DFT results

NaCuSe (Cmme) (-1% biaxial strain in the (001) plane) was studied in MACE-MPA-0 (machine-learned potential) (remark: doubtful: it relaxed to a cell whose proportions differ from the given one's by over 8%), where its energy relative to the unstrained cell equals 0.219 meV/atom and its mean in-plane stress, positive in tension equals -0.141 GPa.
Within PET-OMAD-S (machine-learned potential), double perovskite Sr2AlTaO6 (Fm-3m) (+0.5% biaxial strain in the (110) plane) is found to have an energy relative to the unstrained cell of 0.653 meV/atom and a mean in-plane stress, positive in tension of 1.769 GPa.
Within PET-MAD-S 1.6 (machine-learned potential), RbLi3S2 (C2/m) (+2.25% biaxial strain in the (100) plane) is found to have an energy relative to the unstrained cell of 2.966 meV/atom and a mean in-plane stress, positive in tension of 0.990 GPa.
ScGe2 (Cmcm) (-2.4% biaxial strain in the (001) plane, other dimensions held) was studied in PET-OMAD-S (machine-learned potential), where its energy relative to the unstrained cell equals 12.43 meV/atom and its mean in-plane stress, positive in tension equals -4.987 GPa.
Within SevenNet-0 (machine-learned potential), Ge3Si2C (P3m1) (+4.5% shear strain between [11-20] and [0001]) (remark: doubtful: it relaxed to a cell whose proportions differ from the given one's by over 8%) is found to have an energy relative to the unstrained cell of 3.176 meV/atom and a shear stress of 1.282 GPa.
Within PET-OMat-S (machine-learned potential), HfOS (hafnium oxysulfide) (P2_13) (-3% uniaxial strain along [001]) is found to have an energy relative to the unstrained cell of 6.375 meV/atom and a uniaxial stress, positive in tension of -4.315 GPa.
BiLuO4 (P2_1/c) (-1% uniaxial strain along [001]) was studied in r²SCAN, where its energy relative to the unstrained cell equals 0.809 meV/atom and its uniaxial stress, positive in tension equals -2.009 GPa.
Within Stillinger-Weber (force field), Zn3STe2 (C222) (-1.5% biaxial strain in the (001) plane) (remark: doubtful: it relaxed to a cell whose proportions differ from the given one's by over 8%) is found to have an energy relative to the unstrained cell of 3.118 meV/atom and a mean in-plane stress, positive in tension of -1.390 GPa.
Cd2Cu4Ge2SeSTe6 (Cm) (-1.5% biaxial strain in the (001) plane) was studied in PET-MAD-S 1.6+D3(BJ) (machine-learned potential), where its energy relative to the unstrained cell equals 3.329 meV/atom and its mean in-plane stress, positive in tension equals -1.389 GPa.
Within r²SCAN, Rh3CaGe2 (P6/mmm) (-3% uniaxial strain along [0001], other dimensions held) is found to have an energy relative to the unstrained cell of 16.64 meV/atom and a uniaxial stress, positive in tension of -10.66 GPa.
InPbSb (P63mc) (+3% biaxial strain in the (0001) plane, other dimensions held) was studied in r²SCAN, where its energy relative to the unstrained cell equals 12.02 meV/atom and its mean in-plane stress, positive in tension equals 1.841 GPa.
Hg2MgS3 (Cc) (-1.2% uniaxial strain along [010]) was studied in MACE-MPA-0 (machine-learned potential), where its energy relative to the unstrained cell equals 0.559 meV/atom and its uniaxial stress, positive in tension equals -0.579 GPa.
Within rev-vdW-DF2, LuHI2 (P63/mmc) (+0.8% uniaxial strain along [11-20]) is found to have an energy relative to the unstrained cell of 0.379 meV/atom and a uniaxial stress, positive in tension of 0.625 GPa.
Within PET-OMat-S (machine-learned potential), CuIrTi2Hf2 (P4/mmm) (-2.4% biaxial strain in the (001) plane) is found to have an energy relative to the unstrained cell of 10.21 meV/atom and a mean in-plane stress, positive in tension of -4.157 GPa.
Tl5Br4I (C2/m) (-1.5% biaxial strain in the (001) plane) was studied in PET-OMAD-S (machine-learned potential), where its energy relative to the unstrained cell equals 1.007 meV/atom and its mean in-plane stress, positive in tension equals -0.297 GPa.
Ag8In3 (C2/m) (+1.2% shear strain between [100] and [010]) was studied in MACE-MPA-0 (machine-learned potential), where its energy relative to the unstrained cell equals 0.255 meV/atom and its shear stress equals 0.356 GPa.
Pb3SSe2 (P-3m1) (+1.5% biaxial strain in the (0001) plane) was studied in LDA, where its energy relative to the unstrained cell equals 3.138 meV/atom and its mean in-plane stress, positive in tension equals 1.263 GPa.
Within r²SCAN, WAlInO6 (P-31c) (+2.4% biaxial strain in the (11-20) plane) is found to have an energy relative to the unstrained cell of 11.26 meV/atom and a mean in-plane stress, positive in tension of 6.926 GPa.
Within MACE-MPA-0 (machine-learned potential), FeLuSr2O6 (Fm-3m) (+1% biaxial strain in the (001) plane) (remark: not the ground state) is found to have an energy relative to the unstrained cell of 1.928 meV/atom and a mean in-plane stress, positive in tension of 2.296 GPa.
Bi2PrZn3 (P-3m1) (+1.2% biaxial strain in the (0001) plane) was studied in PET-OMat-S (machine-learned potential), where its energy relative to the unstrained cell equals 1.306 meV/atom and its mean in-plane stress, positive in tension equals 0.684 GPa.
AgAuGa2Se4 (I-4) (+1.5% uniaxial strain along [100]) was studied in PBEsol, where its energy relative to the unstrained cell equals 0.590 meV/atom and its uniaxial stress, positive in tension equals 0.535 GPa.
Sn2Pb2S3Te (Pmm2) (-2.4% uniaxial strain along [100]) was studied in BEEF-vdW, where its energy relative to the unstrained cell equals 2.717 meV/atom and its uniaxial stress, positive in tension equals -1.190 GPa.
Cd3MgS2Te2 (Pmm2) (+1.6% biaxial strain in the (100) plane) was studied in BLYP+D3, where its energy relative to the unstrained cell equals 3.246 meV/atom and its mean in-plane stress, positive in tension equals 1.124 GPa.
Within Stillinger-Weber (force field), Hg3CdS2Te2 (R3m) (+2% uniaxial strain along [1-100]) is found to have an energy relative to the unstrained cell of 1.788 meV/atom and a uniaxial stress, positive in tension of 1.008 GPa.
Within PBEsol, SnHf2GeO8 (I-4m2) (+0.75% shear strain between [110] and [001]) is found to have an energy relative to the unstrained cell of 0.140 meV/atom and a shear stress of 0.492 GPa.
Within MACE-MPA-0 (machine-learned potential), CdBa2N2 (I4/mmm) (+0.5% uniaxial strain along [110]) is found to have an energy relative to the unstrained cell of 0.086 meV/atom and a uniaxial stress, positive in tension of 0.222 GPa.
InCs2Cl5 (P4/mmm) (-1% uniaxial strain along [100]) was studied in PBEsol, where its energy relative to the unstrained cell equals 0.215 meV/atom and its uniaxial stress, positive in tension equals -0.201 GPa.
Within MACE-MPA-0 (machine-learned potential), CuRu4 (I4/m) (+3.6% shear strain between [100] and [001]) is found to have an energy relative to the unstrained cell of 9.252 meV/atom and a shear stress of 6.054 GPa.
NiRu5W2 (Amm2) (+2% biaxial strain in the (001) plane, other dimensions held) was studied in r²SCAN (remark: doubtful), where its energy relative to the unstrained cell equals 24.76 meV/atom.
V2MoO8 (Cmm2) (+1.5% uniaxial strain along [100], other dimensions held) was studied in PET-MAD-S 1.6 (machine-learned potential), where its energy relative to the unstrained cell equals 2.280 meV/atom and its uniaxial stress, positive in tension equals 3.647 GPa.
PbO2 (I41/amd) (+2% biaxial strain in the (100) plane) was studied in r²SCAN, where its energy relative to the unstrained cell equals 7.591 meV/atom and its mean in-plane stress, positive in tension equals 3.620 GPa.
Sn7S2Se2Te3 (C2/m) (-1.5% uniaxial strain along [100]) was studied in PBEsol, where its energy relative to the unstrained cell equals 1.955 meV/atom and its uniaxial stress, positive in tension equals -1.524 GPa.